First-principles data

We ran DFT-r2SCAN on RbCeHgO3 (Cm) and found that its volume is 19.7 Å³ per atom.

When ZnNbF$_{6}$ (P2$_{1}$, monoclinic) is calculated with DFT-r2SCAN, the volume is 12.8 Å³ per atom.

When YScO2(O2) (P-1) is calculated with DFT-r2SCAN, the volume is 11.7 Å³ per atom.

When ZnCo$_{2}$MnO$_{4}$ (Amm2, orthorhombic) is calculated with r2SCAN+U, the volume is 12.8 Å³ per atom.